DFT results

tetragonal intermetallic Zr2AgAl2 (P4/mbm) was studied in r2SCAN meta-GGA, where its bulk resistivity at room temperature equals 48.4 uOhm cm.
InAl3P2Sb2 (R3m) (+1.5% biaxial strain in the (0001) plane, other dimensions held) was studied in HSE06 hybrid DFT, where its lowest zone-centre optic mode frequency (negative when imaginary) equals 47.20 cm-1.
Within optB88-vdW, monoclinic GeIBr2 (C2/m) (at p = 4 GPa) is found to have an average volume per atom of 30.7 Å³/atom.
Within DFT (PBEsol), cubic magnesium calcium oxide (MgCa3O4) (P-43m) (constrained to the MgCd3O4 lattice) (remark: without LO-TO splitting) is found to have a maximum zone-center phonon frequency (no LO-TO splitting) of 507 cm-1.
hexagonal potassium copper sulfide (KCuS) (P-6m2) was studied in SG4, where its bulk modulus B0 equals 47 GPa.
Within PET-MAD-S 1.6 (machine-learned potential), In2SnBi2 (C2/m) (remark: doubtful: it relaxed to a cell whose proportions differ from the given one's by over 8%) is found to have an average volume per atom of 29.7 Å³/atom.
orthorhombic Ga5P4Sb (Imm2) was studied in DFT-LDA (remark: without LO-TO splitting), where its maximum zone-center phonon frequency (no LO-TO splitting) equals 385 cm-1.
Within r²SCAN+rVV10, hexagonal intermetallic NiZn2Al6 (P-62m) is found to have an electronic DOS in a window of about ±0.2 eV centered on the Fermi energy of 0.282 states/eV per atom.
rhombohedral AsCrF6 (R-3) was studied in TM, where its calculated band gap equals 2.12 eV.
Within r2SCAN meta-GGA, rhombohedral Hg3ZnSTe3 (R3m) (+2.4% (11-20) biaxial strain, out-of-plane dimension fixed) is found to have an E_strain of 10.44 meV per atom and an average in-plane normal stress (+ tensile, − compressive) of 2.123 GPa.
rock-salt ZrC (Fm-3m) (-2% uniaxial strain along [111]) was studied in HSEsol, where its electronic DOS in a window of about ±0.2 eV centered on the Fermi energy equals 0.107 states/eV per atom, its E_strain equals 6.921 meV per atom and its uniaxial stress σ (positive in tension) equals -8.594 GPa.
Within AM05, tetragonal intermetallic RhAg2Ga (P4/mmm) is found to have an enthalpy of formation of -0.16 eV/atom.
rhombohedral magnesium cadmium zinc sulfide (MgCdZnS3) (R3m) ([11-20] axis strained by +2%, remaining dimensions unchanged) was studied in mBEEF, where its calculated band gap equals 2.52 eV.
Within DFT (PBEsol), WCu3 (Pm-3m) is found to have an electronic DOS in a window of about ±0.2 eV centered on the Fermi energy of 1.655 states/eV per atom, an average electron speed at the Fermi level of 1.935 10⁵ m/s, a spin polarisation near the Fermi level of -19.73 %, a maximum spin magnetic moment on a single atom of 0.436 μB and a ħω_p (directional average) of 4.345 eV.
Within HSE06 hybrid DFT, hexagonal lanthanum copper tin selenide (La3CuSnSe7) (P6_3) (+2.4% (0001) biaxial strain) is found to have a calculated lowest direct bandgap of 2.456 eV.
orthorhombic intermetallic Sc2TiPd3 (Cmmm) was studied in DFT (PBEsol), where its electronic DOS in a window of about ±0.2 eV centered on the Fermi energy equals 0.912 states/eV per atom.
Within HSE06 hybrid DFT, Cd2B (P-3m1) is found to have an enthalpy of formation of 0.27 eV/atom.
Within BEEF-vdW, double perovskite Sr2AlTaO6 (uniaxially strained by -1.2% along [001]) is found to have an average volume per atom of 12.1 Å³/atom.
tetragonal intermetallic Zn5Cu4 (I4/mmm) was studied in HSE06 hybrid DFT (remark: without LO-TO splitting), where its maximum zone-center phonon frequency (no LO-TO splitting) equals 190 cm-1.
Within r2SCAN meta-GGA, hexagonal zirconium vanadium arsenide (ZrVAs2) (P6_3mc) (constrained to the ZrTiAs2 lattice) is found to have a calculated band gap of 0.00 eV.
Within HSE06 hybrid DFT, cubic intermetallic Sc2IrCo (Fm-3m) is found to have an electronic DOS in a window of about ±0.2 eV centered on the Fermi energy of 0.341 states/eV per atom, a spin polarisation near the Fermi level of -3.22 % and a maximum spin magnetic moment on a single atom of 1.572 μB.
Within r2SCAN meta-GGA, tetragonal potassium copper hydride (KCuH2) (I-42d) is found to have a directionally averaged hole effective mass (harmonic mean) of 0.673 m_e.
tetragonal Hg5SSe4 (I-4) (constrained to the Cd5SSe4 lattice) was studied in HISS, where its calculated band gap equals 0.27 eV.
Within r2SCAN meta-GGA, rhombohedral HgGaAsS (R3m) is found to have a calculated band gap of 0.39 eV.
Cd2HgTe3 (Cmc21) was studied in PET-OMAD-S (machine-learned potential), where its direction-averaged lattice contribution to the thermal conductivity at 300 K equals 1.087 W m⁻¹ K⁻¹ and its orientation-averaged phonon thermal conductivity at 300 K for isotopically pure material equals 1.090 W m⁻¹ K⁻¹.
Cu2Ga2Te3S (C2) was studied in DFT (PBEsol), where its speed of sound (longitudinal, polycrystalline) equals 4.163 km s⁻¹, its speed of sound (shear waves, polycrystal) equals 2.226 km s⁻¹ and its Debye temperature from elastic constants equals 255.3 K.
AuBiOTe (P4/nmm) (on the lattice of AgBiOTe) was studied in HSE06 hybrid DFT, where its calculated lowest direct bandgap equals 0.710 eV.
CdSe (Fm-3m) (-1.2% biaxial strain in the (110) plane) was studied in r2SCAN meta-GGA, where its density ρ equals 7.012 g/cm³, its mean nearest-neighbour (NN) spacing equals 2.809 Å, its shortest center-to-vertex distance in the Cd coordination polyhedron equals 2.809 Å, its largest Cd–ligand distance in the first coordination shell equals 2.841 Å and its out-of-plane strain normal to (110) equals 1.055 %. Measurements on unstrained CdSe (hexagonal, P63mc) find a density of 5684 kg/m³ (single crystal, 298 K).
rhombohedral hafnium telluride (HfTe2) (R-3m) was studied in r²SCAN+D3(BJ), where its density ρ equals 7.682 g/cm³, its mean nearest-neighbour (NN) spacing equals 2.881 Å, its lattice constant a equals 3.972 Å and its ⟨d⟩ from the Hf site to its 6 NNs equals 2.882 Å.
Within PET-MAD-S 1.6 (machine-learned potential), NaLa2TaO6 (P21/c) (+1% uniaxial strain along [100]) is found to have an E_strain of 0.617 meV per atom and a uniaxial stress σ (positive in tension) of 1.458 GPa.
Within HSEsol, monoclinic copper scandium aluminum oxide (Cu3ScAl2O6) (C2/m) (remark: doubtful: it includes the strain energy of another functional's geometry) is found to have a mixing energy relative to CuAlO2 and CuScO2 in the R-3m structure of 35.01 meV per atom.
cubic intermetallic BaCaAuBi (F-43m) was studied in r2SCAN meta-GGA, where its directionally averaged hole effective mass (harmonic mean) equals 0.266 m_e.